{"formula": "silicon", "sg": "#227", "case": "ordered substitutional alloy with Ge occupying 1/16 of the Si sites, electrically neutral F-43m cell of Si15Ge, shear loading along [11-2] on (111), fully relaxed apart from the imposed shear", "xc": "DFT-r2SCAN", "true shear stress (at 21% shear strain) [GPa]": 8.05, "true shear stress (at 24.5% shear strain) [GPa]": 8.48, "true shear stress (at 28% shear strain) [GPa]": 8.83, "true shear stress (at 31.5% shear strain) [GPa]": 9.05, "true shear stress (at 33.2% shear strain) [GPa]": 9.07, "true shear stress (at 34.1% shear strain) [GPa]": 9.04}
{"formula": "C", "sg": "Fd-3m", "case": "in shear on (111) along [11-2], other stresses relaxed", "xc": "DFT-r2SCAN", "true shear stress (at 21% shear strain) [GPa]": 83.4, "true shear stress (at 24.5% shear strain) [GPa]": 90.2, "true shear stress (at 28% shear strain) [GPa]": 94.8, "true shear stress (at 31.5% shear strain) [GPa]": 96.9, "true shear stress (at 33.2% shear strain) [GPa]": 95.4}